Compound & System & Functional & Remark & Result \\
\hline
organosilicate glass (SiCOH) with two methyl groups to three Si (modelled as Si27C18O45H54) & reaction Si-CH3 + HF → Si-F + CH4 of one molecule with one Si-CH3 bond, at one 1.84 Å bond picked as typical, with the attacked Si bonded to 3 O and 1 C, and the leaving C to 3 H and 1 Si at angles of 110°, 111° and 111° to the bond, at the transition state & r2SCAN+rVV10 & the glass is a bond-switching model & net atomic charge on the attacked Si (Bader) 3.20 e; net Bader charge on the departing C -0.73 e; partial charge (Bader) on the molecule's F -0.79 e; atoms-in-molecules (AIM) net charge of the transferred hydrogen 0.47 e \\
hydrogenated amorphous silicon carbonitride (SiCN:H) with 39% H (modelled as Si36N22C28H54) & reaction Si-N + CH3OH → Si-OCH3 + H-N of one molecule with one Si-N bond, at one 1.72 Å bond picked as typical, with the attacked Si bonded to 2 N and 2 C, and the leaving N to 3 Si at angles of 113° and 121° to the bond, at the transition state & r2SCAN+rVV10 & the glass is a bond-switching model; the attacked bond doesn't fully break & net atomic charge on the attacked Si (Bader) 2.94 e; net Bader charge on the departing N -2.13 e; partial charge (Bader) on the molecule's O -1.28 e; atoms-in-molecules (AIM) net charge of the transferred hydrogen 0.52 e \\
a-SiC:H with 42 at.% H (modeled as Si40C44H60) & reaction Si-H + HF → Si-F + H2 of one molecule with one Si-H bond, at one 1.51 Å bond picked as typical, with the attacked Si bonded to 1 H and 3 C, and the leaving H to 1 Si, at the transition state & r2SCAN+rVV10 & the glass is a bond-switching model & net atomic charge on the attacked Si (Bader) 2.77 e; net Bader charge on the departing H -0.48 e; partial charge (Bader) on the molecule's F -0.76 e; atoms-in-molecules (AIM) net charge of the transferred hydrogen 0.43 e \\